PBEsol+SOC gives V2Pd3 [I4/mmm] an average DOS within approximately ±0.2 eV of the Fermi level of 1.019 states/eV per atom.
r2SCAN+D3(BJ)-ATM gives ScGaO3 [Pcca] an electron effective mass m* of 0.48 mₑ.
GW (G0W0 from r2SCAN) predicts that Ag2Te (silver(I) telluride) [Cmcm] has a computed lowest direct bandgap of 0.969 eV.
PBEsol+SOC gives MgCoMn3O8 [P63mc] (remark: not the ground state) a largest local magnetic moment (spin contribution) of 2.722 μB and a magnitude of the largest atomic orbital magnetic moment of 0.158 μB.
DFT-r2SCAN gives Ba2RuBO6 [Fm-3m] (remark: not the ground state; without LO-TO splitting) a highest phonon wavenumber at q = 0 (without LO–TO splitting) of 629 1/cm.
rVV10 predicts that Hf2ZrSe5Te [Cm] has an incompressibility of 33 GPa.
SCAN gives BiAlO3 [R3c] (using the InAlO3 cell parameters) a computed bandgap of 3.16 eV.
DFT-r2SCAN predicts that ZnPb4S2Te3 [R3m] has a cell volume per atom of 37.5 Å³/atom.
DFT-r2SCAN gives ZrPtSi [Pnma] an incompressibility of 197 GPa.
EAM (force field) gives Pt3Au2Cu [P-3m1] (-1% uniaxial strain along [1-100]) a cell volume per atom of 15.0 Å³/atom.
DFT-r2SCAN gives LuO3 [Cmcm] (-2% biaxial strain parallel to (001)) an average DOS within approximately ±0.2 eV of the Fermi level of 1.036 states/eV per atom, an energy difference ΔE with respect to the unstrained lattice of 3.736 meV atom⁻¹ and a ⟨σ_∥⟩ (tension positive) of -2.607 GPa.
DFT-PBEsol gives CsLiSnBr2Cl4 [C2] a computed bandgap of 2.55 eV.
PET-OMat-S (machine-learned potential) predicts that In5PAs2Sb2 [Imm2] (remark: without LO-TO splitting) has a highest phonon wavenumber at q = 0 (without LO–TO splitting) of 287 1/cm.
DFT-r2SCAN gives HgBe3S3Se [R3m] (+1% [11-20] uniaxial strain) a static dielectric constant of 10.5.
DFT (LDA) gives GaAlPAs [R3m] a computed bandgap of 1.20 eV.
PET-OMAD-S (machine-learned potential) predicts that double perovskite MgLa2GeO6 (20 GPa) has a cell volume per atom of 10.7 Å³/atom.